compound	system	method	remark	result
the gas-phase reaction [Ga(OtBu)]2 → 2 Ga(OtBu)	-	a collision-limit estimate on r²SCAN-D4//PBE0-D3(BJ)	not checked against measurements	log10 of an upper bound on the high-pressure rate constant in s⁻¹ (200 °C) 7.2; log10 of an upper bound on the high-pressure rate constant in s⁻¹ (300 °C) 9.4; log10 of an upper bound on the high-pressure rate constant in s⁻¹ (400 °C) 10.9
H interstitial in amorphous In-Ga-Zn-O (In:Ga:Zn = 10:1:1)	number of atoms: 177, sample index: 3	HSE06 + transition-state theory with r²SCAN prefactors	a learned potential made the glass; the activation energy is too high, to judge by measurements	activation energy of the defect's diffusivity (charge +1, 100 to 400 °C) 1.25 eV; log10 of the diffusivity's Arrhenius prefactor in cm²/s (charge +1, 100 to 400 °C) -1.1
Cl on O's site in amorphous In-Ga-Zn oxide (In:Ga:Zn = 2:1:1)	at an O site originally bonded to Zn at 1.94 Å, In at 2.12 Å, In at 2.14 Å, In at 2.19 Å, Fermi level at the conduction band minimum, against ½Cl2 and ½O2	r2SCAN	a learned potential made the glass; not checked against measurements; one site in one model; in a larger cell the conduction band may take its electrons; includes a lasting rearrangement of the glass	formation energy (charge -1) 3.03 eV
the gas-phase ion-pair formation e⁻ + Ir(MeCp) → Ir⁻ + MeCp⁺ + e⁻	-	B2GP-PLYP-D3(BJ)//ωB97X-D3(BJ)	not checked against measurements; a ground state's spin is unsure	thermochemical threshold energy at 0 K 9.42 eV
amorphous In2O3	In atom (with a share of the trapped electrons; neighbours O at 2.08, 2.11, 2.19 and 2.45 Å; nearest metal In at 2.73 Å; 3.54 Å from the defect) at interstitial H (charge -1; as a hydroxyl; nearest metals In at 2.6 Å, In at 2.7 Å, In at 2.8 Å, In at 2.9 Å and In at 3.0 Å)	r²SCAN ΔSCF	not checked against measurements; a learned potential made the glass; metals trap two of the electrons, and in HSE06 such forms are almost never as stable as charge +1; includes a lasting rearrangement of the glass; without the cell's charged background, about 0.2 eV higher per unit of positive charge	core-level In 3d binding-energy shift (relative to its element's mean in the defect-free film) -0.03 eV
amorphous HfO2 with 6.7 OH per nm²	reaction BCl3 → BCl2* + Cl*, 1.19 nm² cell, gas at 10 Pa	transition-state theory on HSE06-D3(BJ)//r²SCAN+rVV10	r2SCAN+rVV10 missed its lab check on sticking probabilities; includes a surface proton's move; one patch of a glass that a learned potential made; other bonds change too; the product can fall back, so it assumes a further step that takes 1 s	log10 of the net rate per site in s⁻¹, ignoring competing reactions (150 °C) -1.1; log10 of the net rate per site in s⁻¹, ignoring competing reactions (250 °C) -0.8; log10 of the net rate per site in s⁻¹, ignoring competing reactions (350 °C) -0.6; log10 of the net rate per site in s⁻¹, ignoring competing reactions (450 °C) -0.4
gas-phase dissociative electron attachment e⁻ + Ni(CO)3(CNMe) → Ni(CO)3⁻ + CNMe	CNMe: methyl isocyanide	r²SCAN-D4//ωB97X-D3(BJ)	not checked against measurements; the double hybrid and the other functionals disagree	thermochemical threshold energy at 0 K 0.04 eV
aqueous-phase Si(CH3)3-OSiH3	prior to attack on the bond marked by the dash	B3LYP-D4/C-PCM	-	Si-O distance (bond to the leaving group) 1.673 Å